Within Boltzmann equation in r²SCAN+rVV10, with Cl's mass set to 126.9, NdYCl3 (C2/m) (temperature: 300, mass of: Cl, mass: 126.9) is found to have a directionally averaged κL at room temperature from the r2SCAN phonon BTE with one element's mass altered of 2.24 W/(m·K), a largest eigenvalue of κ_lat (r2SCAN, phonon BTE, T = 300 K, one element's mass altered) of 3.45 W/(m·K), a r2SCAN BTE phonon thermal conductivity κph in the direction of poorest heat conduction at room temperature, with one element assigned a different mass of 1.19 W/(m·K), a κ_lat anisotropy ratio (max/min) at room temperature from the r2SCAN phonon BTE with mass substitution on a single element of 2.90, a direction-averaged κL at room temperature without isotope scattering (r2SCAN phonon BTE, modified atomic mass for one element) of 2.28 W/(m·K) and a mean phonon Γ/ω at room temperature (r2SCAN BTE, atomic mass of one species altered) of 1.61 %.

Within Boltzmann equation in r²SCAN, Mg3ZnO4 (Cm) is found to have a relative coherence contribution to the lattice thermal conductivity at room temperature (BTE, r2SCAN) of 1.00 %, a max/min LTC anisotropy at room temperature (DFT-r2SCAN + BTE) of 1.35, a worst-direction phonon thermal conductivity kph at room temperature (Boltzmann transport, r2SCAN) of 30.68 W/(m·K), a mean phonon Γ/ω (r2SCAN, 300 K) of 0.7 % and an average lattice thermal conductivity at room temperature from the Boltzmann transport equation with r2SCAN of 34.74 W/(m·K).

Within r²SCAN, the (0 0 1) Al2 Cu4 Mg3 surface (C2/m) is found to have a γ_surf of 1.2 J/m².

Ta7Fe6 (R-3m) was studied in r²SCAN, for the best-conducting or the mean polarisation (remark: above a zero of ε1 at 0.21 eV that is too damped to count), where its lowest plasmon energy (best-conducting or mean polarization) equals 21.42 eV.

Ba1 La2 O5 Pt1 (P4/mbm) was studied in Boltzmann equation in r²SCAN, where its relative coherence contribution to the lattice thermal conductivity at room temperature (BTE, r2SCAN) equals 17.19 %, its max/min LTC anisotropy at room temperature (DFT-r2SCAN + BTE) equals 1.12, its worst-direction phonon thermal conductivity kph at room temperature (Boltzmann transport, r2SCAN) equals 2.46 W/(m·K), its mean phonon Γ/ω (r2SCAN, 300 K) equals 3.1 % and its average lattice thermal conductivity at room temperature from the Boltzmann transport equation with r2SCAN equals 2.56 W/(m·K).

Within r²SCANh, of the electrons alone, at long wavelengths, ordered Zr0.75Ti0.25GeO3 (Pm) is found to have an optical birefringence of 0.156 and an optical refractive index of 2.168.

In experiments on SiO2 (hexagonal quartz-like), the density is 2.65 g/cm³. In experiments on SiO2 (phase not stated), the cohesive energy is 1861.3 kJ/mol, or 6.4305 eV per atom (atomization enthalpy from thermochemical formation enthalpies). keatite (SiO2) (P43212) was studied in r²SCAN, where its density equals 2.44 g/cm^3, its decomposition energy (negative if stable) equals 11 meV atom⁻¹ and its E_coh equals 6.46 eV atom⁻¹.

Within r²SCAN, Li2PbMgO4 (Pmn21) is found to have an electronic dielectric permittivity εel (r2SCAN meta-GGA) of 3.69.